First-principles data

| Crystal | Case | Method | Remark | Result |
|---|---|---|---|---|
| clean Cu(111) | reaction Ru(chd)(CO)3 → Ru(chd)(CO)2* + CO* (Ru(chd)(CO)3 = tricarbonyl(1,3-cyclohexadiene)ruthenium) at a full inhibitor layer of acetic acid (bound by AcOH → C2H3O2* + ½ H2; 6.7 per nm²), less one molecule per cell,, 10 Pa gas pressure, 1.48 nm² cell | transition-state theory on rev-vdW-DF2//r2SCAN+rVV10 | not checked against measurements; an unconfirmed saddle; the product can fall back, so it assumes a further step that takes 1 s; with estimated vibrations | log₁₀ of the net reaction rate per surface site (s⁻¹) at 150 °C, side reactions ignored -20.9; log₁₀ of the net reaction rate per surface site (s⁻¹) at 250 °C, side reactions ignored -19.6; log₁₀ of the net reaction rate per surface site (s⁻¹) at 350 °C, side reactions ignored -18.8 |
| Mo(110), with half a layer of O in threefold hollows (2×1) versus methylated amorphous SiO2 (a model of SiOCH), with 2.8 Si-CH3 and 1.4 OH per nm² | initial uptake of tricarbonyl(2,3-dimethylbutadiene)ruthenium with no inhibitor, gas-phase precursor at a pressure of 10 Pa | transition-state theory on optB88-vdW//r2SCAN+rVV10 (no better than guessing on published processes) | r2SCAN+rVV10 missed its lab check on sticking probabilities; first steps on ideal surfaces, not a film's selectivity; one patch of a glass that a learned potential made; the limits are for a further step that takes 1 s or no time; the slab may have a lower form; this approach missed its lab check on selectivity; uptake on O-covered Mo may be too high; uptake on SiOCH may be too low | lower-bound estimate of lg[R(O-covered Mo)/R(SiOCH)], T = 350 °C 3.6 |
| bare NiSi(010) surface, indexed in Pnma with b as the shortest axis | reaction Ru(dmbd)(CO)3 → Ru(dmbd)(CO)2* + CO* (Ru(dmbd)(CO)3 = tricarbonyl(2,3-dimethylbutadiene)ruthenium), 10 Pa gas pressure, 1.13 nm² cell | transition-state theory on r2SCAN+rVV10 | this method missed its lab check on sticking probabilities; a lower, reacted state exists; includes a rearrangement of the surface; the product can fall back, so it assumes a further step that takes 1 s; the slab has a lower form | log₁₀ of the net reaction rate per surface site (s⁻¹) at 150 °C, side reactions ignored 4.1; log₁₀ of the net reaction rate per surface site (s⁻¹) at 250 °C, side reactions ignored 4.0; log₁₀ of the net reaction rate per surface site (s⁻¹) at 350 °C, side reactions ignored 3.7; log₁₀ of the net reaction rate per surface site (s⁻¹) at 450 °C, side reactions ignored 1.5 |
| methylated amorphous SiO2 (a model of SiOCH), with 2.8 Si-CH3 and 1.4 OH per nm² | reaction Ru(tmm)(CO)3 → Ru(tmm)(CO)2* + CO (Ru(tmm)(CO)3 = tricarbonyl(trimethylenemethane)ruthenium) at a full inhibitor layer of 1,3-diisopropylimidazol-2-ylidene (bound by IiPr + H* → C9H17N2*; 0.7 per nm²), 1.45 nm² cell | rev-vdW-DF2//r2SCAN+rVV10 | not checked against measurements; from a constrained structure, not a true saddle; one patch of a glass that a learned potential made; the slab may have a lower form | transition-state energy referenced to the reactants at infinite separation 2.14 eV; E$_{TS}$ − E$_{IS}$, with the adsorbed state as initial state (IS) 2.65 eV; inhibitor-induced shift in transition-state energy (inhibited minus uninhibited surface, each at its best site) 0.93 eV |
| amorphous HfO2 with 6.7 OH per nm², carrying the product of Mo(cht)(CO)3 → Mo(cht)(CO)2* + CO | H2 adsorbed, 1.19 nm² cell, gas at 10 Pa | transition-state theory on ωB97M-V//r2SCAN+rVV10 | not checked against measurements; one patch of a glass that a learned potential made; the precursor's own reaction is doubtful; the reference surface relaxed to a lower form | log10 θ$_{mol}$,eq (fractional, non-reactive) at 250 °C -7.9 |
| TiN(100) (clean surface) | reaction [C2H5S2]* + Ru(tmm)(CO)3 → [C2H5S2]Ru(tmm)(CO)2* + CO (Ru(tmm)(CO)3 = tricarbonyl(trimethylenemethane)ruthenium) at a full inhibitor layer of 1,2-ethanedithiol (bound by ethanedithiol → C2H5S2* + ½ H2; 3.4 per nm²), less one molecule per cell,, 10 Pa gas pressure, 1.78 nm² cell | transition-state theory on optB88-vdW//r2SCAN+rVV10 | not checked against measurements; a higher saddle may lie on the way; an unconfirmed saddle; the reference layer relaxed to a lower form; with estimated vibrations | Arrhenius activation energy referenced to the adsorbed state at 250 °C 1.69 eV; log10 of the rate constant from the adsorbed state in s⁻¹ at 250 °C -3.2; log10 of the reaction probability at 250 °C -12.8 |
| clean Ru(0001) | tetrakis(ethylmethylamido)hafnium adsorbed on a full inhibitor layer of pyridine (bound by pyridine → pyridine*; 2.5 per nm²), 10 Pa gas pressure, 1.57 nm² cell | transition-state theory on rev-vdW-DF2//r2SCAN+rVV10 | not checked against measurements; with estimated vibrations | log10 θ$_{mol}$,eq (fractional, non-reactive) at 250 °C -9.3 |
| amorphous MoO$_{3}$ with 4.1 OH/nm² (model of the native oxide on Mo) | reaction O-H* + HfCl4 → O-HfCl3* + HCl at a full inhibitor layer of pyridine (bound by pyridine → C5H4N* + H*; 2.0 per nm²), simulation cell cross-section 1.46 nm² | optB88-vdW//r2SCAN+rVV10 | not checked against measurements; one patch of a glass that a learned potential made | net reaction energy with reactants and products at infinite separation -1.28 eV |
| disordered RuO$_{2}$ on Ru(0001) with 3.8 OH nm⁻², a model of ruthenium's native oxide, versus a-SiO$_{2}$ with 4.1 OH nm⁻² | initial uptake of bis(tert-butylimido)bis(dimethylamido)molybdenum with no inhibitor, gas-phase precursor at a pressure of 10 Pa | transition-state theory on rev-vdW-DF2//r2SCAN+rVV10 (no better than guessing on published processes) | this method missed its lab check on sticking probabilities; first steps on ideal surfaces, not a film's selectivity; one patch of a glass that a learned potential made; the slab has a lower form; this approach missed its lab check on selectivity; uptake on SiO2 may be too high; uptake on oxidised Ru may be too high | log₁₀ of the uptake-rate ratio of oxidized Ru to SiO$_{2}$ at 150 °C 0.0; log₁₀ of the uptake-rate ratio of oxidized Ru to SiO$_{2}$ at 250 °C 0.0; log₁₀ of the uptake-rate ratio of oxidized Ru to SiO$_{2}$ at 350 °C 0.0 |
| bare W(110) | triethylaluminium adsorbed on a full inhibitor layer of aniline (bound by aniline → C6H6N* + ½ H2; 2.7 per nm²), 1.48 nm² cell | optB88-vdW//r2SCAN+rVV10 | not checked against measurements | molecular adsorption energy (negative if bound) -1.38 eV |
| amorphous Si$_{3}$N$_{4}$ surface with 4.3 NH$_{2}$ nm⁻² and 4.3 NH nm⁻² | reaction N-H* + Y(MeCp)3 → N-Y(MeCp)2* + MeCpH (Y(MeCp)3 = tris(methylcyclopentadienyl)yttrium), simulation cell cross-section 1.16 nm² | optB88-vdW//r2SCAN+rVV10 | r2SCAN+rVV10 missed its lab check on barriers; its edge-sharing tetrahedra may be unusually reactive; one patch of a glass that a learned potential made; the reference surface relaxed to a lower form; the slab has a lower form | E$_{TS}$ − E$_{IS}$, with the adsorbed state as initial state (IS) 1.17 eV; transition-state energy referenced to the reactants at infinite separation -0.56 eV |
| Si0.5Ge0.5(100), with OH on each dimer's Si and H on its Ge, on alternate sides of the row | reaction O-H* + Hf(NMe2)4 → O-Hf(NMe2)3* + HNMe2 (Hf(NMe2)4 = tetrakis(dimethylamido)hafnium), 1.22 nm² cell, gas at 10 Pa | transition-state theory on optB88-vdW//r2SCAN+rVV10 | r2SCAN+rVV10 missed its lab check on sticking probabilities; an upper limit; no saddle was found; one random arrangement of the alloy | log₁₀ of the net reaction rate per surface site (s⁻¹) at 150 °C, side reactions ignored 4.1; log₁₀ of the net reaction rate per surface site (s⁻¹) at 250 °C, side reactions ignored 4.1; log₁₀ of the net reaction rate per surface site (s⁻¹) at 350 °C, side reactions ignored 4.0; log₁₀ of the net reaction rate per surface site (s⁻¹) at 450 °C, side reactions ignored 4.0 |
| clean Co(0001) | reaction Ru(tmm)(CO)3 → C7H5O3Ru* + H* (by C-H scission; Ru(tmm)(CO)3 = tricarbonyl(trimethylenemethane)ruthenium) at a full inhibitor layer of butanal (bound by butanal → C4H7O* + ½ H2; 6.1 per nm²), less one molecule per cell,, 10 Pa gas pressure, 1.47 nm² cell | transition-state theory on r2SCAN+rVV10 | not checked against measurements; an unconfirmed saddle; the inhibitors move aside, over an unknown barrier; the reference layer relaxed to a lower form; the top may be a constrained point on the way into the layer; with estimated vibrations | Arrhenius activation energy referenced to the adsorbed state at 250 °C 1.52 eV; log10 of the first-order pre-exponential factor for reaction of the adsorbed species in s⁻¹ at 250 °C 12.2; log10 of the rate constant from the adsorbed state in s⁻¹ at 250 °C -2.4; log k$_{b}$ (base 10, backward reaction, s⁻¹) at 250 °C 8.1; log10 of the reaction probability at 250 °C -17.4 |